La2RuN3 (C2/c) | r²SCAN+rVV10 | computed VBM–CBM gap: 0.00 eV
Ag2PdPtS4 (Pmma) | a learned potential, on a structure that the potential relaxed and DFT didn't | equilibrium volume V0 from ML force field relaxation only (no DFT relaxation): 19.90 Å³/atom | E_f (MLIP energy and geometry, not DFT-relaxed): -0.235 eV atom⁻¹ | MLIP energy above competing phases (MLIP-relaxed structure, no DFT relaxation): 50 meV per atom
Ni9Pt (I4/mmm), (114) surface | r²SCAN | work function φ: 4.91 eV
trigonal ClGaS (P3m1, trigonal) | r²SCAN+rVV10 | incompressibility: 30 GPa
monoclinic P3PaSr2 (C2/c, monoclinic) | DD-RSH-CAM with spin-orbit coupling | computed minimum direct energy gap less the fundamental gap with the dielectric-dependent range-separated hybrid DD-RSH-CAM: 0.21 eV
SnGeSe2 (R3m) | r²SCAN | formation enthalpy: -0.31 eV atom⁻¹
hexagonal CaO (calcia) (P63/mmc, hexagonal) | HSE | computed minimum direct band gap: 5.55 eV | ρ: 3.35 g cm⁻³; vs lab value: CaO (Fm-3m): density = 3.35 g/cm³ (theoretical density); CaO (NaCl type, Fm-3m): smallest direct gap = 6.88 eV (single crystal, 2 K, direct gap at X point)
tetragonal Bi2CaHg2Na2Sr (I-42d, tetragonal), temperature: 300, bands: hse06, carriers: holes, doping: 19 | r²SCAN's bands fitted to HSE06's (with spin-orbit coupling) | band-gap energy of the bands employed, from HSE06 with spin-orbit coupling (SOC): 0.13 eV